Calculated properties

pristine monoclinic ZrO<sub>2</sub>(-111), Cl atom (in Cl5W; bonded to W, and to Zr of the surface; one of 2 alike) of reacted WCl6 (split into Cl5W (on O and Zr) and Cl (on Zr)), coverage 0.75 per nm² by PBEsol ΔSCF on r²SCAN+rVV10 geometries (remark: not checked against measurements; other products may be lower; less sure, as electrons probably drifted into a level that the hole pulls down) => Cl 2p3/2 core-level shift (CLS) from the line of Cl bound to W in gas-phase WCl<sub>6</sub> -1.28 eV